Compound & Symmetry & Case & Functional & Cell length a [Å] & c [Å] & Average distance from the impurity site to the 12 nearest atoms [Å] & Volume change per atom [%] \\
\hline
Ag2CuAl4 & R3m & In substituting for Al (next to 3 Ag, 6 Al and 3 Cu), 1 in 16 & DFT-r2SCAN & 2.912 & 45.28 & 2.861 & 1.959 \\